At the r²SCAN on HSE06 geometries level, vanadium at an interstitial site in diamond-cubic germanium (space group #227) (at the measured lattice, charge +1, spin 2, about Td symmetry, nucleus: Ge with 4 Ge at 2.45 to 2.51 Å and 1 V at 2.85 Å, 2.85 Å from the atom with the most spin, mean of 6 alike) (remark: a mean over unlike nuclei or directions; the isotropic part lacks core polarization) shows an isotropic ⁷³Ge hyperfine constant of -0.27 MHz and a b(⁷³Ge) (hyperfine tensor with A∥ = a + 2b) of -0.98 MHz.

At the DD-PBE0 on HSE06 geometries level, Pd(Si) in zinc-blende SiGe (space group #216) (an ordered alloy, charge -1, spin 1/2, about C1 symmetry, nucleus: Ge with 4 Si at 2.40 to 2.41 Å, 6.13 Å from the atom with the most spin) (remark: not the lowest state that a search found; the ground state is unsure; sensitive to the k-mesh; rough, as it's sensitive to the k-mesh; the isotropic part lacks core polarization) shows an isotropic ⁷³Ge hyperfine constant of -12.4 MHz and a b(⁷³Ge) (hyperfine tensor with A∥ = a + 2b) of -1.64 MHz.